[TASK] C on Si's site with added H near the interface of nitrided SiO2 on 4H-SiC(11-20), 6.8 Å on the 4H-SiC side of interface 1 (remark: one site in one model; the passivant doesn't stay bonded at the defect; the same calculation in HSE06 missed its lab check): transition level above valence band of 4H-SiC (+1/0) = 1.25 eV, transition level above valence band of 4H-SiC (0/-1) = 2.37 eV